| Formula | Space group | System | Theory | Remark | Result |
|---|---|---|---|---|---|
| ferroelectric orthorhombic HfO2 | - | hafnium–oxygen divacancy (V_Hf–V_O), charge -3, spin 1/2, on the O site with 3 Hf at a mean 2.10 Å, about C1 symmetry, nucleus: Hf with 6 O at 2.02 to 2.24 Å, with the most spin | DD-PBE0 on HSE06 geometries | hardly checked against measurements for such a metal; the electron may be partly the host's own; the orbital term is left out, and may be large; the isotropic part lacks core polarization | ¹⁷⁷Hf Fermi contact hyperfine interaction 235 MHz; axial part (A∥ − A_iso)/2 of the ¹⁷⁷Hf hyperfine tensor 10.9 MHz |
| Cl⁻ production by DEA to gas-phase HOCl with OH as the neutral fragment | - | - | PBE0-D3(BJ)//ωB97X-D3(BJ) | not checked against measurements | 0 K thermochemical limit for the reaction -1.21 eV |
| O-precovered Ru(0001) (0.25 ML, hcp sites, 2×2) | - | O atom (bonded to C, and to Ru of the surface; one of 3 alike) of intact adsorbed tricarbonyl(1,3-cyclohexadiene)ruthenium, adsorbed at an areal density of 0.99/nm² | PBEsol ΔSCF on r²SCAN+rVV10 geometries | not checked against measurements | core-level O 1s binding-energy shift (relative to O bonded to C in gaseous Ru(chd)(CO)3, after adding the adsorbate-free surface's work function) -2.66 eV |
| wurtzite ZnO | P63mc, hexagonal | He_i migration, path: the lowest for long-range travel along one line, charge 0 | hybrid DFT (HSE06) | not checked against measurements | barrier height for migration 0.91 eV; pressure derivative of the migration barrier, dE_m/dP 1.8 Å3; dE_m/dε for in-plane biaxial strain, (001) plane (ε > 0 in tension) -70 meV/%; strain sensitivity of the diffusion (migration) barrier, ∂E_m/∂ε, uniaxial stress along [100], tension positive -20 meV/% |
| the aqueous cleavage of the Si-O bond of Si(C2H5)(OH)2-OSiH3 (a cluster model of a low-k film or a silane's monolayer) by water (helped by H3PO4) | - | 3 further explicit waters, etchant at 1 mol/L, associative path | ωB97M-V/C-PCM//B3LYP-D4 | this method missed its lab check | Δ‡G at 25 °C (greatest increase from the reactants or any preceding local minimum) 108.5 kJ mol⁻¹; base-10 logarithm of the per-bond Eyring rate in s⁻¹ at 25 °C and an etchant concentration of 1 mol L⁻¹ -6.2 |
| CoCp2 adsorbed on hydroxylated hexagonal La2O3(0001), with 10.0 OH per nm² | - | non-dissociative adsorption, θ = 0.83 nm⁻² | RPBE-D3//r²SCAN+rVV10 | not checked against measurements; one of several forms of this termination; the surface is metastable, as it has a lower form | E_slab+ads − E_slab − E_ads,free -0.74 eV |
| reaction Rh(C2H4)2Cp(g) + 2 Al(CH3)3(g) → RhAl(s) + AlCp(g) + 3/2 CH2CHCCH(g) + 2 C2H4(g) + 6 H2(g) | - | - | ωB97M-V with measured sublimation enthalpies and rev-vdW-DF2's formation energy of the solid | this method missed its lab check | heat of reaction at 298 K (ΔH) 4.44 eV |
| c-Si | - | divacancy (V_Si–V_Si), charge -1, spin 1/2, about Cs symmetry, nucleus: Si with 3 Si at 2.34 to 2.35 Å, 5.89 Å from the atom with the most spin | DD-PBE0 on HSE06 geometries | the ground state is unsure; may not be the lowest state of this charge; may be spin-contaminated; not the lowest state that a search found; the isotropic part lacks core polarization | ²⁹Si Fermi contact term 229 MHz; ²⁹Si dipolar hyperfine coupling T (A∥ = a_iso + 2T) 36.0 MHz |
| low-density amorphous InGaZnO4 (5.24 g/cm³) | - | In atom (bonded to 5 O; 3.72 Å from the defect) at interstitial H (charge -1; as H on metal; nearest metals In at 1.8 Å, In at 2.9 Å, Zn at 3.3 Å, In at 3.4 Å and Zn at 3.5 Å) | LAK on r²SCAN geometries | such values missed their lab check, which had only other elements; a learned potential made the glass; usually not the lowest form at this charge | indium-115 quadrupolar coupling C_Q 202 MHz |
| neutral complex [Ta(C4H2O4)(OH)3(H2O)] in water | - | octahedral, singlet, ligand bound by 2 carboxyl O; ligand, in any protonation state: maleate | ωB97M-V/SMD//B3LYP-D4 with 12 explicit outer waters | - | total IAO charge on the outer water molecules 0.17 e |
| bare W(110) slab | - | inhibitor layer of CF3C2H4SH (bound by CF3C2H4SH → C3H4SF3* + ½ H2), 0.7 molecules per nm² in a 1.48 nm² surface cell | r²SCAN+rVV10 | its electronic state is in doubt | work function (WF) 4.89 eV |
| amorphous In-Ga-Zn oxide (In:Ga:Zn = 2:1:2) | - | Zn atom (bonded to 5 O; to 4 O without the defect; 3.09 Å from the defect) at an O vacancy (charge 0; the missing O was bonded to 2 In, 1 Ga and 1 Zn; nearest metals Zn at 1.5 Å, In at 1.9 Å, Ga at 2.5 Å, In at 2.6 Å and Zn at 3.1 Å) | HSE06 on r²SCAN geometries | such values missed their lab check; a learned potential made the glass | nuclear quadrupole coupling constant C_Q of ⁶⁷Zn 17.5 MHz |
| amorphous InGaZnO_x (In/Ga/Zn molar ratio 2/2/1) | - | O atom (bonded to 3 Ga; 2.85 Å from the defect) at interstitial H (charge -1; as H on metal; nearest metals In at 1.7 Å, Ga at 2.5 Å, Ga at 2.6 Å, Ga at 3.3 Å and Ga at 3.3 Å) | DFT (r2SCAN) | such values missed their lab check; a learned potential made the glass; the structure isn't a minimum in HSE06; usually not the lowest form at this charge | ¹⁷O QCC (C_Q) 6.33 MHz; η_Q 0.18 |
| clean (110)-oriented RuAl surface | - | surface Al atom (bonded to 6 Ru and 4 Al, and to Br of the adsorbate; 0.1 Å below the adsorbate-free surface's top heavy atom) beside reacted HBr (split into Br (on Al and Ru) and H (on Ru)), adsorbed at an areal density of 1.00/nm² | PBEsol ΔSCF on r²SCAN+rVV10 geometries | its lab check passed, but had no case like this; its calibration, in a metal, may not carry over; other products may be lower | Al 2p3/2 binding energy (referenced to the Fermi level, calibrated to one measured line) 72.50 eV |
| hydroxylated monoclinic ZrO2(-111), with 4.5 bridging OH per nm², after replacing 0.8 OH per nm² by F | - | 1.33 nm² surface cell | r²SCAN+rVV10 | - | valence band maximum of the slab's upper half relative to vacuum -6.78 eV; conduction band minimum of the slab's upper half relative to vacuum -2.44 eV |
| complexation equilibrium [InCl(H2O)5]²⁺ + Cl⁻ ⇌ [InCl2(H2O)4]⁺ + H2O in water | - | - | r²SCAN-D4/SMD//B3LYP-D4 with no outer waters | the same calculation in ωB97M-V/SMD missed its lab check; the method's mean absolute error on like measurements is 8.8 log units | log₁₀ K_bind (25 °C) 12.8 |
| Y-doped wurtzite GaN with Y on 16.7% of cation sites | - | cell and ions relaxed to zero stress, single Ga40Y8N48 SQS cell | r²SCAN+rVV10 | - | mean Bader net atomic charge on gallium 1.64 e; mean Bader net atomic charge on yttrium 2.00 e; mean Bader net atomic charge on nitrogen -1.70 e |
| SiH3N(CH3)2 + SiH2I2 → SiH3I + SiH2IN(CH3)2 (gas-phase ligand exchange) | - | - | transition-state theory with Eckart tunneling on r²SCAN-D4//ωB97X-D3(BJ) | not checked against measurements | log10 rate constant (cm3 molecule-1 s-1, 100 °C, high-P limit) -23.3; log10 rate constant (cm3 molecule-1 s-1, 200 °C, high-P limit) -21.7; log10 rate constant (cm3 molecule-1 s-1, 300 °C, high-P limit) -20.7; log10 rate constant (cm3 molecule-1 s-1, 400 °C, high-P limit) -19.9 |
| β-Si3N4(0001) with 6.0 NH2 and 6.0 NH per nm² | - | reaction N-H* + N-Hf(NH2)3* → (N)2Hf(NH2)2* + NH3 (condensation; following N-H* + HfCl4 → N-HfCl3* + HCl and then N-HfCl3* + NH3 → N-HfCl2(NH2)* + HCl and then N-HfCl2(NH2)* + NH3 → N-HfCl(NH2)2* + HCl and then N-HfCl(NH2)2* + NH3 → N-Hf(NH2)3* + HCl; the grafted Hf is bonded to one N and two NH2 of the surface), 1.50 nm² cell | rev-vdW-DF2//r²SCAN+rVV10 | not checked against measurements | reaction energy with products at infinite separation -0.08 eV; E_rxn to the isolated products, best site sampled -0.12 eV; reaction energy ΔE before by-product desorption, products adsorbed -0.41 eV; product desorption energy 0.33 eV |
| gas-phase dissociative ionization e⁻ + Ta(NtBu)Br3 → Ta(NtBu)Br2 + Br⁺ + 2 e⁻ | - | - | ωB97M-V//ωB97X-D3(BJ) | not checked against measurements | 0 K thermochemical limit for the reaction 15.84 eV |
| 2L MoSe2 (R-type, AbA BcB → AbA CaC sliding) | - | bottom-up stacking notation, uppercase anions | r²SCAN+rVV10 | - | lattice parameter fixed to that of the isolated monolayer 3.302 Å; change in the electrostatic potential rise from the vacuum below to the vacuum above 96.3 mV; switchable out-of-plane polarization P_2D (half the absolute change in dipole per area) 0.427 pC/m |
| Si0.5Ge0.5(100), with OH on each dimer's Si and H on its Ge, on alternate sides of the row | - | reaction O-H* + Hf(NMe2)4 → O-Hf(NMe2)3* + HNMe2 (first ligand exchange), 1.22 nm² surface cell | ωB97M-V//r²SCAN+rVV10 | not checked against measurements; one random arrangement of the alloy | energy change on going from the separated reactants to the separated products -1.59 eV; reaction energy excluding product desorption (separated reactants to adsorbed products) -2.59 eV; product desorption energy 1.01 eV |
| gaseous Cu(OH)(Me-amd)⁺ | - | triplet, cation of: (N,N'-dimethylacetamidinato)(hydroxo)copper | r²SCAN-D4//ωB97X-D3(BJ) | the singlet is spin-contaminated, so the true gap is probably about twice this; a ground state's spin is unsure | E(singlet) − E(triplet) 0.11 eV |
| reaction of Mo(CH2CHCH2)* with H* forming Mo* and CH3CHCH2* on Mo(110) | - | - | rev-vdW-DF2 | this method puts whole depositions too far uphill | ΔE_r (each adsorbed species calculated separately) 0.57 eV |